crystal, symmetry, functional, energy relative to the composition-weighted average of Li2ClBr and Na2ClBr in their P-4m2 forms [meV/atom]
Na5LiCl3Br3, "P1, #1", r2SCAN+rVV10, 2.756